Calculated properties

Compound; Space group; System; Functional; Remark; Result
Cs3RbTe2; P-4m2, #115; +1.5% biaxial strain in the (001) plane; r²SCAN+D3(BJ); without LO-TO splitting; maximum zone-center phonon frequency (no LO-TO splitting) 81 cm^-1
Ti6CuPd; Pm-3; -; DFT (PBEsol); -; calculated band-gap energy 0.00 eV